Calculated properties

We ran LAK on MgZnCd<sub>2</sub>Te<sub>2</sub>Se<sub>2</sub> (Cm, monoclinic) (remark: doubtful: it includes the strain energy of another functional's geometry) and found that its ΔE<sub>mix</sub> vs. Cm MgZnCd<sub>2</sub>Te<sub>4</sub> and Cm MgZnCd<sub>2</sub>Se<sub>4</sub> is 31.91 meV per atom.